Calculated properties

SOGGA11 run on Rh₂Co₈Ni in C2/m finished: calculated band gap = 0.00 eV